- wurtzite AlN (space group P63mc), Mo on Al's site, net spin 3 μB at charge 0 and 4 μB at charge -1, in a metastable form at charge 0: HSE06 (remark: such values missed their lab check) luminescence band width at 0 K for capture of a hole by the defect with charge -1 0.49 eV
- zinc blende silicon carbide, Be_Si center, M_tot = 1 μ_B at q = -1, M_tot = 0 μ_B at q = -2: DD-r2SCAN (remark: such values missed their lab check) luminescence band width at 0 K for capture of a hole by the defect with charge -2 0.39 eV
- monoclinic HfO2 (space group P21/c), Nb on Hf's site next to interstitial H, net spin 1 μB at charge +1 and 0 μB at charge 0, in a metastable form at charge +1: HSE06 (remark: a lower electronic state was found; one vibration describes it poorly; the host also self-traps holes; such values missed their lab check) luminescence band width at 0 K for capture of a hole by the defect with charge 0 0.53 eV